{"compound": "BaMnC (barium manganese carbide)", "space_group": "P4/nmm", "method": "r²SCAN with spin-orbit coupling, self-consistent", "self-consistent r2SCAN magnetocrystalline anisotropy constant K [MJ/m³]": 2.04, "E_MCA per magnetic atom (self-consistent r2SCAN+SOC) [meV]": 0.7797}
{"compound": "intermetallic CaGa₆", "space_group": "P4/mmm", "method": "r2SCAN meta-GGA", "ρ [g/cc]": 5.47, "energy above the convex hull of competing phases [meV per atom]": 14, "E_coh [eV/atom]": 3.02, "density of states at the Fermi energy [per eV per atom]": 0.24}
{"compound": "AlSiSe₃", "space_group": "P3̄1m", "method": "r²SCAN+rVV10", "calculated band gap [eV]": 2.1}
{"compound": "Y₃RuO₆ (yttrium ruthenium oxide)", "space_group": "R3̄", "system": "(0001) surface plane", "method": "r2SCAN meta-GGA", "ionization energy [eV]": 4.0}
{"compound": "RbH₃P₂O₆", "space_group": "P1̄", "method": "r²SCAN+rVV10", "ρ [g/cc]": 2.67, "energy above the convex hull of competing phases [meV per atom]": 45, "E_coh [eV/atom]": 4.50}
{"compound": "Ba₂Ta₅O₉ (barium tantalum oxide)", "space_group": "P4/mmm", "method": "derived from the RPA on formation and cohesion (on r²SCAN's orbitals)", "ΔEf per O atom (RPA) [eV]": -4.95}
{"compound": "HfTa2B6", "space_group": "P6/mmm", "system": "(10-11) surface", "method": "r2SCAN meta-GGA", "electron work function [eV]": 3.7}
{"compound": "RuAsP", "space_group": "P2/m", "method": "r2SCAN meta-GGA", "O₂ mass uptake (step 1) [%]": 9.7}
{"compound": "Sc4Ir3", "space_group": "R-3m", "method": "r2SCAN meta-GGA", "ρ [g/cc]": 9.65, "energy above the convex hull of competing phases [meV per atom]": 12, "E_coh [eV/atom]": 6.35, "density of states at the Fermi energy [per eV per atom]": 0.61}
{"compound": "BiInTe (bismuth indium telluride)", "space_group": "P3m1", "method": "r²SCAN+rVV10", "shear elastic modulus [GPa]": 12, "tensile modulus [GPa]": 32}
{"compound": "ordered GaSe₀.₅S₀.₅", "space_group": "P3̄m1", "method": "r²SCAN+rVV10", "E_form [eV/atom]": -0.7}
{"compound": "Zr2MnFe3", "space_group": "R-3m", "method": "r2SCAN meta-GGA", "shear elastic modulus [GPa]": 82, "tensile modulus [GPa]": 205}
{"compound": "cubic perovskite LaGaO₃", "method": "evGW0", "calculated band gap [eV]": 5.3, "measured": "LaGaO3 (orthorhombic perovskite, Pnma): band gap = 4.4 eV"}
{"compound": "MnRh", "space_group": "Pm-3m", "system": "(110) surface", "method": "r2SCAN meta-GGA", "electron work function [eV]": 4.6}
{"compound": "NaPt₆Ge₄ (sodium platinum germanide)", "space_group": "P6̄m2", "method": "r2SCAN meta-GGA", "magnetization M [Bohr magnetons per atom]": 0.0}
{"compound": "intermetallic CoGa₂", "space_group": "P4/mmm", "method": "r2SCAN meta-GGA", "ρ [g/cc]": 7.52, "energy above the convex hull of competing phases [meV per atom]": -16, "E_coh [eV/atom]": 3.67, "density of states at the Fermi energy [per eV per atom]": 0.52}